First-principles data

Crystal; Symmetry; Case; Theory; Remark; Result
CdO; P3m1; In_Cd defect (site 2 of 6), 1 in 24; vdW-DF; doubtful: it includes the strain energy of another functional's geometry; energy of substitution -0.9 eV
La5Ga2Sn; I4/mcm; -; r2SCAN+SOC; -; density of states N(E) averaged over approximately E_F ± 0.4 eV 0.979 states/eV per atom